Compound & Case & Theory & Remark & Work function (14.3 per nm²) [eV] & Mean Bader charge per adsorbate (14.3 per nm²) [e] & Work function (16.3 per nm²) [eV] & Mean Bader charge per adsorbate (16.3 per nm²) [e] \\
\hline
adlayer of atomic F on Al-terminated D023-ZrAl$_3$(110) & lateral cell area: 1.47 nm² & rev-vdW-DF2 & the surface itself rearranges; may be far too high, as forms that rebuild the surface were set aside & 4.79 & -0.92 & 5.13 & -0.91 \\